Calculated properties

## NaAgHgSiTe₄ in I4̄
DFT-HSE06 results
volume: 33.4 A^3/atom

## ordered Cs₀.₅Rb₀.₅HS in Pm
HISS results
volume: 29.0 A^3/atom

## Sr₂CuGa in R3m
DFT-PBEsol results
volume: 31.9 A^3/atom

## GaAl₂PAs₂ in P3m1, at 4 GPa
DFT (LDA) results
volume: 20.6 A^3/atom